Calculated properties

We ran r2SCAN+rVV10 on the point defect Ir<sub>Mo</sub> in 2H-molybdenum disulfide (P6<sub>3</sub>/mmc) and found that its net atomic charge of Ir from Bader analysis, defect charge state +1 is 0.39 e, its net atomic charge of Ir from Bader analysis, defect charge state 0 is 0.41 e and its net atomic charge of Ir from Bader analysis, defect charge state -1 is 0.30 e. When the point defect Ir<sub>Y</sub> in cubic yttrium oxide (Ia-3) (Wyckoff 8a site, 6-fold coordinated by O, mean neighbour distance 2.28 Å) is calculated with DFT (r2SCAN), the net atomic charge of Ir from Bader analysis, defect charge state +3 is 2.27 e, the net atomic charge of Ir from Bader analysis, defect charge state +2 is 2.02 e, the net atomic charge of Ir from Bader analysis, defect charge state +1 is 1.73 e, the net atomic charge of Ir from Bader analysis, defect charge state 0 is 1.36 e, the net atomic charge of Ir from Bader analysis, defect charge state -1 is 0.93 e and the net atomic charge of Ir from Bader analysis, defect charge state -2 is 0.37 e.